First-principles data

the gas-phase reaction GeH3(OtBu) → GeH2 + tBuOH was studied in PBE0-D3(BJ) (remark: not checked against measurements), where its activation enthalpy at 298 K (one step) equals 221.3 kJ/mol and its activation entropy at 298 K and 1 bar (one step) equals 2 J/(mol K).
Within ωB97M-V//ωB97X-D3(BJ), the gas-phase reaction HfCpCl3 + Si(OH)(OSiH3)3 → HfCp(OH)Cl2 + SiCl(OSiH3)3 (second reactant: a molecular model of a lone silanol; surface modeled: silica) (remark: not checked against measurements; the saddle lies below the separated products; another of the model's groups binds in the highest saddle, which may lie too low) is found to have an activation enthalpy at 298 K (from separated reactants, singlet path) of 20.3 kJ/mol.
the gas-phase formation of Zn(NH2NH)(CH3) and CH4 from Zn(CH3)2 and N2H4 by protonolysis was studied in PW6B95-D3(BJ)//ωB97X-D3(BJ) (remark: the same calculation in ωB97M-V missed its lab check on activation energies), where its activation enthalpy at 298 K (from separated reactants, singlet path) equals 104.5 kJ/mol.
the gas-phase reaction Hf(OiPr)4 + HF → HfF(OiPr)3 + iPrOH was studied in PBE0-D3(BJ) (remark: not checked against measurements; the reactants first form a complex; the barrier from the reactants' complex may be much higher), where its activation enthalpy at 298 K (one step, from separated reactants) equals -45.5 kJ/mol and its activation entropy at 298 K and 1 bar (one step, from separated reactants) equals -171 J/(mol K).